{"compound": "aminated monoclinic HfO2(001), with 3.8 bridging NH2 and 3.8 bridging OH per nm²", "system": "reaction O-H* + HfCl4 → O-HfCl3* + HCl at a full inhibitor layer of aniline (bound by aniline + NH2* → C6H6N* + NH3; 3.8 per nm²), 1.06 nm² cell, gas at 10 Pa", "method": "transition-state theory on ωB97M-V//r²SCAN+rVV10", "remark": "not checked against measurements; from a constrained structure, not a true saddle; the slab has a lower form; the true top may be higher; with estimated vibrations", "log10(net TOF / s⁻¹) at 150 °C, without competing reactions": -15.9, "log10(net TOF / s⁻¹) at 250 °C, without competing reactions": -12.2, "log10(net TOF / s⁻¹) at 350 °C, without competing reactions": -10.3}